Formula	Symmetry	Case	Functional	Remark	Result
Cs₂IrPdO₆	P3̄m1, trigonal	Pdᵢ×, cell size N_atoms = 30	DFT (PBEsol)	not the ground state	net spin magnetisation per cell 5 μ_B; largest atomic spin magnetic moment 0.718 μ_B
HfSbSe₄	C2/m, monoclinic	-	r2SCAN+D3(BJ)	-	calculated band gap 0.0 eV
Hf4Bi7Sb	I-42m	-	OFR2	-	average volume per atom 26 Å³/atom
TiCo₂Al₃	P4/mmm, tetragonal	-	DFT-LDA	-	DOS near EF (about ±0.4 eV) 0.625 states/eV per atom
Sr4CaO5	I4/m	(110) surface, 5.6 Å film	DFT (PBEsol)	-	surface energy γ 1.0 J m⁻²
PtS₂	R3̄m, rhombohedral	two-dimensional structure, number of layers: 3	r2SCAN+D3(BJ)	-	calculated Eg^dir 1.489 eV
AgCuF6	R-3	(11-20) surface, 5.2 Å film	r2SCAN meta-GGA	-	surface energy γ 0.6 J m⁻²
VNi₈	I4/mmm, tetragonal	(110) face, 10.4 Å thin film	r2SCAN meta-GGA	-	net magnetization 0.3 μB per atom
CsC₂O₂	C2/m, monoclinic	Csᵢ×, supercell size: 40 atoms, reference: pure elements	WC	doubtful: it includes the strain energy of another functional's geometry	defect formation energy 0.5 eV
LiLaGe2	Pnma	As substituting for Ge (4-fold site), 1 in 16	r2SCAN meta-GGA	-	substitution energy -0.4 eV
SrPdPO₅	C2/c, monoclinic	-	r2SCAN meta-GGA	-	unit-cell parameter a 6.451 Å; b-axis length 10.46 Å; cell length c 6.744 Å
PbPdF₄	I4/mcm, tetragonal	-	MVS	doubtful	calculated maximum bandgap in the neighbourhood of the Fermi energy 1.357 eV
Ba₄PdCuZn₂	P6̄m2, hexagonal	Ga_Zn (next to 3 Pd), 1-in-8 replacement	HISS	-	DOS near EF (about ±0.4 eV) 0.733 states/eV per atom
Ag₂TlAsS₄	I222, orthorhombic	(001) face, 12.1 Å thin film	DFT-LDA	-	ionization potential (IP) 5.3 eV
Sr₂GeNAs	P2₁/m, monoclinic	(010) face, 5.9 Å thin film	DFT (PBEsol)	-	CBM depth below vacuum 2.6 eV
PdNiCu₂	R3̄m, rhombohedral	(112̄0) face, 7.8 Å thin film	v2-sregTM	-	DOS near EF (about ±0.2 eV) 0.840 states/eV per atom; spin polarisation of the electronic states near the Fermi level -42.52 %; largest atomic spin magnetic moment 0.592 μ_B
Hg₂Zn₃Se₃Te₂	R3m, rhombohedral	-	Stillinger-Weber (force field)	without LO-TO splitting	highest Γ-point phonon frequency 312 cm^-1
CoPt₈	I4/mmm, tetragonal	(110) face, 11.7 Å thin film	r2SCAN meta-GGA	-	DOS near EF (about ±0.2 eV) 1.076 states/eV per atom; spin polarisation of the electronic states near the Fermi level -10.74 %; largest atomic spin magnetic moment 2.367 μ_B
MoNi₉Al₂	P4/mmm, tetragonal	-	DFT-LDA	-	DOS near EF (about ±0.4 eV) 0.669 states/eV per atom
V₆CuP	P3, trigonal	-	r2SCAN meta-GGA	-	heat of formation -0.3 eV atom⁻¹
W2ReO9	Cmmm	neutral O vacancy (site 1 of 4), 24-atom cell	DFT (PBEsol)	-	DOS near EF (about ±0.4 eV) 0.258 states/eV per atom
Pd₈Zn₂Sb	C2/m, monoclinic	(110) face, 11.6 Å thin film	HSE06 hybrid DFT	-	DOS near EF (about ±0.2 eV) 0.310 states/eV per atom
RaSnF₆	R3̄, rhombohedral	Heᵢ×, supercell size: 24 atoms, reference: pure elements	r2SCAN+D3(BJ)	doubtful: the cell isn't fully relaxed	defect formation energy 0.9 eV
Sr₂CaYMg₈Pt₄	Cm, monoclinic	-	PET-OMat-S (machine-learned potential)	-	Voigt–Reuss–Hill shear modulus 22.16 GPa; modulus of elasticity (Hill average) 57.52 GPa; largest normal-mode wavenumber at the simulation cell's Brillouin-zone center 258.6 cm^-1; E_mix (ref. SrCaMg₄Pt₂ and SrYMg₄Pt₂, both Amm2) 0.139 meV/atom; νH 0.298; isotropic aggregate VP 3.704 km s⁻¹